{"compound": "monoclinic ZrO2", "space_group": "P21/c", "system": "interstitial Zr, charge +1, spin 1/2, about C1 symmetry, nucleus: Zr with 7 O at 2.05 to 2.28 Å, 5.32 Å from the atom with the most spin", "method": "DFT-HSE06", "remark": "hardly checked against measurements for such a metal; much of the isotropic part may be the PAW potential's error; the isotropic part is numerically unsure by about 3 MHz; the orbital term is left out, and may be large; the isotropic part lacks core polarization", "isotropic component of the ⁹¹Zr hyperfine tensor [MHz]": -6.42}